* α-cristobalite SiO$_2$(101) terminated by 4.9 non-geminal single silanol groups per nm², reaction O-Ge(OEt)3* + Sb(SiMe3)3 → O-Ge(OEt)2(Sb(SiMe3)2)* + SiMe3(OEt) (ligand swap with a co-reactant; following O-H* + Ge(OEt)4 → O-Ge(OEt)3* + EtOH; the grafted Ge is bonded to one O of the surface), in-plane supercell area 1.63 nm²: rev-vdW-DF2//r²SCAN+rVV10 (remark: not checked against measurements) reactant adsorption energy (negative if bound) -0.66 eV, reaction energy from separated reactants to separated products -1.09 eV, energy change from the separated reactants to the separated products, at the energetically preferred site found -1.34 eV, energy change from separated reactants to products still adsorbed on the surface -1.86 eV, desorption energy of the volatile product 0.77 eV